First-principles data

GGA-PBEsol run on AlSrO3 (space group Pm-3m), sheared by +1.5% between the [110] and [001] axes finished: electronic DOS in a window of about ±0.2 eV centered on the Fermi energy = 0.765 states/eV per atom, total energy per atom referenced to zero strain = 0.475 meV atom⁻¹, shear stress = 0.993 GPa
HISS run on HfCu2Al (space group P63/mmc) finished: electronic DOS in a window of about ±0.2 eV centered on the Fermi energy = 0.216 states/eV per atom
vdW-DF2 run on Cu2AgAl (space group P4mm) finished: electronic DOS in a window of about ±0.2 eV centered on the Fermi energy = 0.269 states/eV per atom, Fermi-surface average of v_F = 11.40 10⁵ m/s
HSE run on HgCd3S2Se2 (space group R3m) finished: electronic DOS in a window of about ±0.2 eV centered on the Fermi energy = 0.089 states/eV per atom